First-principles data

With r2SCAN, we obtain for Sc₄NiAl₃ (P4/mmm, tetragonal) a permittivity at 633 nm (ε1) of -0.38 and a permittivity at 633 nm (ε2) of 23.

With r2SCAN, we obtain for Sc₃MgN (P2/m, monoclinic) a density of 3.02 g/cm³.